Computed values

Task: estimate the DFT-PBEsol result for neutral manganese on the tin site (8-fold site) in Mn2Pd7Sn3 in I4/mmm (24-atom cell, from the pure elements) (remark: doubtful: it relaxed to a cell whose proportions differ from the given one's by over 8%).
Answer: formation energy E_f 1.4 eV

Task: estimate the MS-B86bl result for a neutral vacant copper site (11-fold site) in TiCu2Al3 in Pm (24-atom cell, from the pure elements) (remark: doubtful: it includes the strain energy of another functional's geometry).
Answer: formation energy E_f 1.6 eV

Q: What does DFT-r2SCAN give for a neutral Sr vacancy in LiSr4B3N6 in Im-3m (28-atom cell, from the pure elements)?
A: The formation energy E_f is 6.9 eV.

Task: estimate the DFT-PBEsol result for neutral scandium on the lead site in ScPb2BiO6 in P2_1/c (40-atom cell, from the pure elements) (remark: doubtful).
Answer: formation energy E_f -4.8 eV

Q: What does DFT-HSE06 give for a neutral native osmium interstitial in La6OsI10 in P-1 (34-atom cell, from the pure elements)?
A: The formation energy E_f is 2.8 eV.

Task: estimate the DFT-PBEsol result for neutral tin on the bismuth site in Au2Ag2SnBi in I4mm (30-atom cell, from the pure elements).
Answer: formation energy E_f -0.3 eV

Task: estimate the vdW-DF2 result for a neutral Au vacancy in Mg2Au2Ag in P4/mbm (30-atom cell, from the pure elements).
Answer: formation energy E_f 1.0 eV

Task: estimate the DFT-HSE06 result for a neutral vacant platinum site in PtPd3In4 in R-3m (32-atom cell, from the pure elements) (remark: doubtful: it includes the strain energy of another functional's geometry).
Answer: formation energy E_f 1.3 eV

Task: estimate the DFT-HSE06 result for a neutral vacant sulfur site (next to 3 Cd and 1 Mg) in ordered Mg0.4Cd0.6S in Imm2 (30-atom cell, from the pure elements) (remark: doubtful: it includes the strain energy of another functional's geometry).
Answer: formation energy E_f 3.1 eV

Q: What does DFT-PBEsol give for a neutral vacant niobium site (site 4 of 4) in Hf2Nb4CN5 in P3m1 (48-atom cell, from the pure elements)?
A: The formation energy E_f is 2.8 eV.

Task: estimate the DFT-PBEsol result for a neutral vacant selenium site in GeSeTe in C2 (36-atom cell, from the pure elements).
Answer: formation energy E_f 1.1 eV

Task: estimate the DFT-PBEsol result for a neutral vacant palladium site (10-fold site) in ScPdSn in P-62c (36-atom cell, from the pure elements) (remark: doubtful).
Answer: formation energy E_f 2.3 eV

Task: estimate the DFT-r2SCAN result for a neutral vacant boron site (site 2 of 2) in Al2BP3 in Cm (72-atom cell, from the pure elements).
Answer: formation energy E_f 2.9 eV

Task: estimate the SCAN+rVV10 result for a neutral vacant phosphorus site (site 2 of 4) in In6P4AsSb in C2 (36-atom cell, from the pure elements) (remark: doubtful: it includes the strain energy of another functional's geometry).
Answer: formation energy E_f 2.6 eV

Task: estimate the DFT-r2SCAN result for a neutral native titanium interstitial in KNaTiF6 in P312 (27-atom cell, from the pure elements).
Answer: formation energy E_f -0.4 eV

Q: What does DFT-HSE06 give for neutral gold on the lanthanum site in CaLaAuCu in F-43m (32-atom cell, from the pure elements) (remark: doubtful: it includes the strain energy of another functional's geometry)?
A: The formation energy E_f is 1.5 eV.

Q: What does DFT-HSE06 give for a neutral Pb vacancy (site 5 of 7) in Pb7SSe5Te in Cm (42-atom cell, from the pure elements) (remark: doubtful: it includes the strain energy of another functional's geometry)?
A: The formation energy E_f is 2.5 eV.

Task: estimate the DFT-r2SCAN result for a neutral Y-on-Sc antisite in Y3Sc2 in R-3m (35-atom cell, Y-rich).
Answer: formation energy E_f 0.2 eV

Q: What does DFT-r2SCAN give for a neutral vacant niobium site (site 1 of 4) in Nb4MoCN4 in P3m1 (40-atom cell, from the pure elements)?
A: The formation energy E_f is 4.1 eV.

Task: estimate the r2SCAN+D4 result for a neutral vacant sulfur site (site 1 of 2) in AgS2 in P2/c (24-atom cell, Ag-rich).
Answer: formation energy E_f 1.2 eV

Task: estimate the DFT-r2SCAN result for a neutral Ge vacancy in Ag3GeS4 in Pmn21 (32-atom cell, from the pure elements).
Answer: formation energy E_f 1.9 eV

Q: What does DFT-HSE06 give for a neutral Ti-on-Ta antisite (site 1 of 3) in Ti5Ta5W2 in C2/m (36-atom cell, from the pure elements) (remark: doubtful: it includes the strain energy of another functional's geometry)?
A: The formation energy E_f is 0.3 eV.

Q: What does PET-MAD-S 1.6 (machine-learned potential) give for a neutral vacant carbon site (site 2 of 2) in W4C3 in I4/mmm (35-atom cell, C-rich)?
A: The formation energy E_f is -0.7 eV.

Q: What does PET-OMat-S (machine-learned potential) give for a neutral vacant iridium site (site 1 of 3) in FeIr7 in Fm-3m (32-atom cell, Ir-rich)?
A: The formation energy E_f is 2.0 eV.

Q: What does MACE-MPA-0 (machine-learned potential) give for neutral yttrium on the platinum site (site 4 of 4) in Y2Pt9Ag in P4/mmm (24-atom cell, from the pure elements)?
A: The formation energy E_f is -1.9 eV.

Q: What does N12 give for a neutral Cu-on-Bi antisite in Pd9CuBi2 in P4/mmm (24-atom cell, from the pure elements) (remark: doubtful: it includes the strain energy of another functional's geometry)?
A: The formation energy E_f is 1.6 eV.

Task: estimate the DFT-HSE06 result for a neutral vacant copper site (site 1 of 2) in PtCu6Zn in P4/mmm (32-atom cell, from the pure elements) (remark: doubtful: it includes the strain energy of another functional's geometry).
Answer: formation energy E_f 1.0 eV

Task: estimate the DFT-HSE06 result for a neutral vacant lanthanum site (14-fold site) in La5Zn2Sn in I4/mcm (32-atom cell, from the pure elements) (remark: doubtful: it includes the strain energy of another functional's geometry).
Answer: formation energy E_f 1.7 eV

Q: What does r2SCAN+SOC give for a neutral vacant nitrogen site (site 1 of 7) in Zr4Mo4CN7 in Pm (32-atom cell, from the pure elements) (remark: doubtful: it includes the strain energy of another functional's geometry)?
A: The formation energy E_f is 2.9 eV.

Q: What does DFT-r2SCAN give for a neutral native oxygen interstitial in CsRb2IrO4 in I-4m2 (32-atom cell, from the pure elements)?
A: The formation energy E_f is -0.5 eV.

Q: What does DFT-r2SCAN give for a neutral copper interstitial defect in rock-salt silver(I) bromide (32-atom cell, Br-rich) (remark: doubtful)?
A: The formation energy E_f is 1.9 eV.

Q: What does SevenNet-0+D3(BJ) (machine-learned potential) give for a neutral carbon interstitial defect in ordered Hf0.5Zr0.5Zn in P4/mmm (32-atom cell, from the pure elements)?
A: The formation energy E_f is 0.4 eV.